First-principles data

| Formula | Space group | Case | Functional | Remark | Result |
|---|---|---|---|---|---|
| Al₂GaP₂Sb | I-4m2 | (100) face, 10.0 Å thick | r²SCAN | - | E_surf 0.76 J m⁻² |
| ZnCd₄STeSe₃ | C2 | - | r²SCAN | - | cell volume per atom 28.0 Å3/atom |
| CuAu₃Hf₂ | - | (110) film, approximately 7 Å thick, with Pd on the outermost Au sites | WC | - | calculated energy gap 0.00 eV |
| Ni₂Co₆Fe | C2/m | - | MACE-MPA-0 (machine-learned potential) | - | θ_D from elastic constants 482.4 K |
| BiBaK | P6₃/mmc | - | GGA-PBEsol | without LO-TO splitting | highest Γ-point phonon frequency 131 cm-1 |
| ZnHgMg₂S₄ | P3m1 | (11-20) face, 9.9 Å thick | HSE | - | calculated minimum direct energy gap 2.764 eV |
| V₃CaSb₄ | Fmmm | vanadium-site W (W(V)) (site 1 of 2), 1 of 12 replaced | BLYP | doubtful: it includes the strain energy of another functional's geometry | substitution energy E_sub 1.16 eV |
| ScTa2VRu4 | P4/mmm | - | r²SCAN | - | calculated energy gap 0.00 eV |